Calculations on Mg16O32Si7Th in I-42m, tetragonal with r2SCAN0 yield a volumetric mass density of 4.09 g/cm3.
Calculations on Al5Ga3O16Zn4 in R32, rhombohedral with DFT-HSE06 yield a cell volume per atom of 10 Å³/atom.
Calculations on Cu2Al in I4/mmm with DFT-r2SCAN yield a cell volume per atom of 12 Å³/atom.
With r2SCAN0, we obtain for BeF48Pt8Sr7 in R-3, rhombohedral a ΔHf of -2.6 eV/atom.
Calculations on the (120) surface of Ba3ZnO4 in Pmm2 with DFT-r2SCAN yield a specific surface energy of 0.8 J/m².
Calculations on the PbS2Sr (10-14) surface in R-3m, rhombohedral with r2SCAN+rVV10 yield an ionization potential (IP) of 4.5 eV.
Calculations on KN2Nb in Pna2_1, orthorhombic with DFT-r2SCAN yield a cell volume per atom of 18 Å³/atom.
With DFT-r2SCAN, we obtain for TaO(AsO4) in C2/c a net magnetic moment μ of 0.0 Bohr magnetons per atom.